Compound, Symmetry, Functional, Net moment [μB per atom]
CaHfS4Tl2, "C2/c, #15", r2SCAN+rVV10, 0.0